reaction MoH(Cp)* → MoH* + (Cp)* on Si-terminated hexagonal MoSi2(10-11) by harmonic transition-state theory on RPBE//rev-vdW-DF2 (remark: the saddle has no imaginary mode on a rigid slab) -> log10 of the forward rate constant in s⁻¹ at 200 °C -15.1, log10 of the forward rate constant in s⁻¹ at 300 °C -10.2, log10 of the forward rate constant in s⁻¹ at 400 °C -6.7, log10 of the reverse rate constant in s⁻¹ at 300 °C, per site at unit coverages 9.3